DFT results

triclinic barium divanadate (Ba₂V₂O₇) [P1̄], (010) surface, terminated by O over O, O, O and BaO by r²SCAN => calculated surface electronic gap 3.51 eV
(110)-oriented tetragonal ordered Sr₀.₈Ca₀.₂Te surface [I4/mmm], terminated by Sr₄CaTe₅ over Sr₄CaTe₅ by r²SCAN+rVV10 => calculated surface electronic gap 2.03 eV
La4N2Se2S [C2/m], (001) surface, ending in Se over La by r²SCAN => calculated surface electronic gap 1.19 eV
hexagonal molybdenum(IV) telluride (MoTe₂) [P6̄m2], (0001) surface, terminated by Te over Mo by r²SCAN+rVV10 => calculated surface electronic gap 1.10 eV